DFT results

r²SCAN+SOC run on ScCo2Sn (P63/mmc) finished: mL(Co) with spins along the a direction = 0.057 μB, m_orb(Co) for M ∥ c = 0.053 μB